DFT results

1. In-Ga-Zn oxide (amorphous, 2:3:1 metal atomic ratio), Zn atom (bonded to 4 O; to 5 O without the defect; 2.75 Å from the defect) at interstitial H (charge +1; as a hydroxyl; nearest metals Ga at 2.5 Å, Ga at 2.6 Å, Ga at 2.6 Å, Zn at 2.7 Å and In at 2.8 Å): r²SCAN (remark: such values missed their lab check; a learned potential made the glass) ⁶⁷Zn quadrupole coupling constant (C_Q) 21.0 MHz, electric-field-gradient (EFG) asymmetry η 0.69
2. In-Ga-Zn oxide (amorphous, 5:1:3 metal atomic ratio), O atom (bonded to 2 In and 1 Zn; 3.22 Å from the defect) at an O vacancy (charge 0; the missing O was bonded to 2 In and 2 Zn; nearest metals Zn at 1.5 Å, In at 1.9 Å, In at 2.0 Å, Zn at 2.9 Å and Zn at 3.5 Å): r²SCAN (remark: not checked against measurements; a learned potential made the glass; the structure isn't a minimum in HSE06; with the core hole its sign may differ) initial-state O 1s core-level binding energy shift relative to the O average in the defect-free film -0.22 eV, initial-state O 1s core-level binding energy shift relative to the same atom in the defect-free structure -0.10 eV
3. α-beryllium oxide, H$_\text{i}$, spin state with total moment 0 μB for defect charge +1 and 1 μB for defect charge 0, metastable form of the defect at charge +1: DD-r2SCAN (remark: one charge is never the lowest (negative U)) total mass-weighted distortion ΔQ (+1/0) 1.63 amu^½ Å, peak atomic displacement for the +1/0 charge-state pair 0.87 Å
4. beta-gallium oxide, H$_\text{i}$-Zr$_\text{Ga}$ pair, charge 0, at a 6-fold site of Ga, Cs symmetry, local vibrational mode: the 2nd highest of 3: HSE06 at r2SCAN's lattice harmonic vibrational frequency (80-site supercell, single k-point) 1283 cm^-1
5. dissociation of aqueous [Cd(SO$_{4}$)(H$_{2}$O)$_{5}$] into [Cd(SO$_{4}$)(OH)(H$_{2}$O)$_{3}$]⁻, H⁺ and H$_{2}$O, ligand, in any protonation state: sulfate: ωB97M-V/C-PCM//B3LYP-D4 with no outer waters and a literature proton hydration energy (remark: the same calculation in ωB97M-V/SMD missed its lab check) negative base-10 logarithm of the acid dissociation constant at 25 °C 10.8
6. wurtzite aluminum nitride, Os$_\text{Al}$, charge -1, spin 1, about C3v symmetry, nucleus: Al with 4 N at 1.82 to 1.90 Å, 3.14 Å from the atom with the most spin, mean of 6 alike: DD-PBE0 on HSE06 geometries ²⁷Al quadrupolar coupling constant -5.47 MHz, site spin magnetisation (Voronoi-cell integration) 0.028 electrons
7. one Cd atom on free-standing monolayer 1H-MoTe2 with O in place of one Te of the upper face: HSE06+rVV10 on r2SCAN+rVV10 geometries (remark: not checked against measurements) through-sheet diffusion barrier from above, starting at the landing site 2.74 eV, energy barrier for penetration through the sheet from below, measured from the landing site 2.40 eV
8. tetragonal strontium titanate, Au$_\text{Ti}$, total magnetization (μB): 0 for q = -1, 1 for q = -2: HSE (remark: one charge is never the lowest (negative U); depends on the cell's size; may include a distortion of the host itself; such values missed their lab check) emission FWHM at 0 K for hole capture in charge state -2 0.61 eV
9. hydroxylated monoclinic HfO$_{2}$(001), with 7.6 bridging OH per nm², reaction O-H* + O-Ti(OiPr)3* → (O)2Ti(OiPr)2* + iPrOH (later ligand exchange; following O-H* + Ti(OiPr)4 → O-Ti(OiPr)3* + iPrOH; the grafted Ti is bonded to two O and one OH of the surface), simulation cell of area 1.06 nm²: rev-vdW-DF2//r2SCAN+rVV10 (remark: r2SCAN+rVV10 missed its lab check on barriers) barrier height ΔE‡ 0.73 eV, reverse barrier from an intermediate 0.47 eV
10. low-density a-InGaZnO$_{4}$ (ρ = 4.75 g/cm³), O atom (bonded to 1 In, 1 Ga and 1 Zn; 3.30 Å from the defect) at two interstitial H from a split H2 (charge 0; as one H on metal and a hydroxyl; the metals nearest to either H are Zn at 1.9 Å, In at 1.9 Å, Ga at 2.4 Å, In at 2.5 Å and Zn at 3.2 Å): HSE06 on r2SCAN geometries (remark: such values missed their lab check; a learned potential made the glass) ¹⁷O QCC (C_Q) 4.81 MHz
11. bare rutile TiO2(110), reaction Ti* + 4 Htfac(g) → Ti vacancy holding 4 H + Ti(tfac)4(g) (tfac = trifluoroacetylacetonate) at a top Ti atom (originally bonded to 5 O), 1.15 nm² cell: HSE06-D3(BJ)//r2SCAN+rVV10 (remark: r2SCAN+rVV10 missed its lab check on which materials etch; sensitive to the slab's thickness) energy change of the overall reaction per etched atom -0.80 eV
12. H_fcc/Ru(0001) at θ_H = 1, intact adsorbed SiH2(NEt2)2, coverage = 0.63/nm2: r2SCAN on r2SCAN+rVV10 geometries (remark: at best metastable, as a reacted form is lower) Φ_(surface+adsorbate) 4.05 eV
13. diamond cubic Si (space group Fd-3m), Au on Si's site next to interstitial Li, charge -1, spin 1/2, about C1 symmetry, nucleus: Si with 4 Si at 2.36 to 2.37 Å, 3.86 Å from the atom with the most spin: DD-PBE0 on HSE06 geometries (remark: the isotropic part lacks core polarization) A$_{iso}$(²⁹Si) -23.8 MHz, b(²⁹Si) (A∥ = a + 2b) -3.97 MHz
14. the reaction ScBr3* + H* → ScBr2* + HBr* on Al/Sc-terminated Al3Sc(111) precovered with 10.3 H per nm², 1.16 nm² cell: harmonic transition-state theory on optB88-vdW//rev-vdW-DF2 (remark: the same calculation in rev-vdW-DF2 missed its lab check on clean surfaces' barriers; the layer rearranges into a higher form than its reference, and a lower one may exist; the path's real top is probably higher; only an estimate, as no saddle converged; may be too fast, as any rise to the separated fragments isn't counted) 200 °C forward rate constant per site at unit coverages, log10(k/s⁻¹) -12.9, 300 °C forward rate constant per site at unit coverages, log10(k/s⁻¹) -8.3, 400 °C forward rate constant per site at unit coverages, log10(k/s⁻¹) -5.0
15. low quartz (silica), Mg$_\text{Si}$-Ge$_\text{Si}$ pair, charge -1, spin 1/2, about C1 symmetry, nucleus: O with 1 Ge at 1.74 Å and 1 Mg at 1.97 Å, with the most spin: DD-PBE0 on HSE06 geometries (remark: HSE06, which gave the structure, may spread the hole too far) a$_{iso}$(¹⁷O) -61.7 MHz, axial component of the ¹⁷O hyperfine tensor, (A∥ − A$_{iso}$)/2 -107 MHz, ¹⁷O quadrupole coupling constant 10.5 MHz, site spin magnetisation (Voronoi-cell integration) 0.697 electrons
16. initially bare Rh(100), after adsorbing 13.9 I per nm², 1.15 nm² cell: r2SCAN+rVV10 (remark: a rebuilt layer, which a real surface needn't reach; from a provisional projection; its electronic state is in doubt; r2SCAN+rVV10's magnetism here may be an artefact) avg. ICOHP (Rh–Rh back bonds, intact), before modification, surface Rh binding 2 added I -1.32 eV, mean ICOHP of the intact Rh–Rh back bonds after modification, for surface Rh bonded to 2 added I -1.23 eV